formula & system & theory & remark & result \\
\hline
Si–H bond scission by HF(aq) in the Si(SiH$_{3}$)$_{3}$–H cluster model of Si & 1 explicit waters beyond the reactants, c(etchant) = 1 mol/L, direct, no adduct & DLPNO-CCSD(T)/CBS//B3LYP-D4 plus ωB97M-V/SMD solvation & this method missed its lab check; the change with temperature is unreliable & log10 of the Eyring rate per bond in s⁻¹ (80 °C, 1 mol/L of etchant) -13.2 \\
the aqueous cleavage of the Ti-O bond of Ti(OH)3-OTi(OH)3 (a cluster model of TiO2) by acid hydrolysis with H3O⁺ & 2 further explicit waters, etchant at 1 mol/L, hydrolysis & r2SCAN-D4/SMD//B3LYP-D4 & this method missed its lab check; the change with temperature is unreliable; the metal has fewer neighbors than in many solids, so may react far more easily than its film; the metal may hold too few waters; ωB97M-V's barriers on metals are below measured ones; forms with a further bridge, which can be much lower, were left out & log10 of the Eyring rate per bond in s⁻¹ (80 °C, 1 mol/L of etchant) 7.6; log10 of the Eyring rate per bond in s⁻¹ (160 °C, 1 mol/L of etchant) 8.6 \\